DFT results

TeSe2 (R-3m, #166) by HSE06+D3(BJ) => theoretical minimum direct energy gap 0.412 eV
AgCuCdSnSeS3 (P1, #1), ε_biax = +3% in the (010) plane by HISS => theoretical minimum direct energy gap 1.560 eV, strain energy Es 10.03 meV per atom, mean biaxial stress (tension positive) 2.257 GPa
AgPbSeI (R3m, #160) by PBE0 => theoretical minimum direct energy gap 2.729 eV
Ga3SiCN3 (Pm, #6) by mBEEF => theoretical minimum direct energy gap 3.011 eV
Li2BeSiTe4 (I-4), at 6 GPa by DFT-HSE06 => theoretical minimum direct energy gap 2.198 eV
HfGeO4 (Cmmm, #65), ε_biax = +3% in the (001) plane by DD-r²SCANH => theoretical minimum direct energy gap 4.048 eV
Ga3In2P4Sb (Imm2, #44), lattice parameters set to Ga3In2As4Sb values by HSE12s => theoretical minimum direct energy gap 0.399 eV
Be2CdZn3Te6 (P3m1, #156), under +3% shear between [1-100] and [11-20] by DFT-HSE06 => theoretical minimum direct energy gap 2.104 eV, strain energy Es 2.089 meV per atom, σ_shear 0.801 GPa